DFT results

amorphous HfO2 with 6.7 OH/nm², dimethylbis(methylcyclopentadienyl)hafnium adsorbed on a full inhibitor layer of bis(dimethylamino)dimethylsilane (bound by SiMe2(NMe2)2 + H* → SiC4H12N* + C2H7N; 1.7 per nm²), less one molecule per cell,, 1.19 nm² supercell
functional: r²SCAN+rVV10
remark: one patch of a glass that a learned potential made
shortest adsorbate–surface H–O distance (H of the adsorbate, O of the surface): 2.17 Å
height of the precursor Hf atom above the topmost heavy atom of the undisturbed layer: -0.8 Å
net QTAIM (Bader) charge of the adsorbed species: -0.01 e

methylated a-SiO2 (SiOCH model) with 2.8 Si-CH3 and 1.4 OH per nm², tricarbonyl(2,3-dimethylbutadiene)ruthenium adsorbed on a full inhibitor layer of bis(dimethylamino)dimethylsilane (bound by SiMe2(NMe2)2 + H* → SiC4H12N* + C2H7N; 0.7 per nm²), 1.45 nm² supercell
functional: r²SCAN+rVV10
remark: one patch of a glass that a learned potential made; the slab may have a lower form
shortest adsorbate–surface H–O distance (H of the adsorbate, O of the surface): 2.44 Å
height of the precursor Ru atom above the topmost heavy atom of the undisturbed layer: 0.5 Å
net QTAIM (Bader) charge of the adsorbed species: 0.00 e

W native oxide, modeled as a-WO3 with 4.1 OH/nm², bis(ethylcyclopentadienyl)ruthenium adsorbed on a full inhibitor layer of butylphosphonic acid (bound by BuPO3H2 + OH* → PC4H10O3* + H2O; 1.4 per nm²), 1.46 nm² supercell
functional: r²SCAN+rVV10
remark: its electronic state is in doubt; one patch of a glass that a learned potential made
shortest adsorbate–surface H–O distance (H of the adsorbate, O of the surface): 2.32 Å
height of the precursor Ru atom above the topmost heavy atom of the undisturbed layer: 0.4 Å
net QTAIM (Bader) charge of the adsorbed species: 0.11 e

a-Si3N4 with 4.3 NH2/nm² and 4.3 NH/nm², H2 adsorbed on a full inhibitor layer of hexafluoroacetylacetone (enol) (bound by Hhfac + NH2* → C5HO2F6* + NH3; 1.7 per nm²), 1.16 nm² supercell
functional: r²SCAN+rVV10
remark: one patch of a glass that a learned potential made; the slab has a lower form
shortest adsorbate–surface H–O distance (H of the adsorbate, O of the surface): 2.67 Å
net QTAIM (Bader) charge of the adsorbed species: 0.00 e

Cu2O(100) with 5.6 bridging OH per nm² (a model of copper's native oxide), H2 adsorbed on a full inhibitor layer of acetic acid (bound by AcOH + OH* → C2H3O2* + H2O; 5.6 per nm²), 1.43 nm² cell
functional: r²SCAN+rVV10
remark: the reference surface relaxed to a lower form
shortest adsorbate–surface H–O distance (H of the adsorbate, O of the surface): 2.66 Å
net QTAIM (Bader) charge of the adsorbed species: 0.00 e